LiNbO3-type zinc tin trioxide (R3c, No. 161) by DFT (r2SCAN) → shear modulus 84 GPa, E 221 GPa
BaH₂I₂S (Pnma, No. 62) by DFT (r2SCAN) → shear modulus 7 GPa, E 18 GPa
rhombohedral BaTiO3 (R3m) by r2SCAN+rVV10 → shear modulus 55 GPa, E 143 GPa [expt.: BaTiO3 (P4mm): shear modulus 38 GPa (ceramic, 298 K, about 99% dense, ultrasonic), Young's modulus 110 GPa (298 K, poled ceramic)]
erbium ruthenium carbide (ErRu₃C) (Pm3̄m, No. 221) by DFT (r2SCAN) → shear modulus 142 GPa, E 355 GPa